Computed values

titanium monophosphide (space group P6_3/mmc, no. 194) / PBEsol / lattice parameter a 3.457 Å / lattice constant c 11.62 Å / ρ 4.354 g/cm³ / average nearest-neighbor distance 2.440 Å / minimum nearest-neighbour distance 2.410 Å; vs lab value: a = 3.499 Å (AsTi type), density 4.08 g/cm³ (crystal or theoretical maximum density)